Computed values

Sr2PdAg3Sb4 in P-4m2, Ni substituting for Ag (5-fold site), 16.7% Ni | r2SCAN+SOC | density of states within about 0.4 eV of the Fermi level: 0.369 states/eV per atom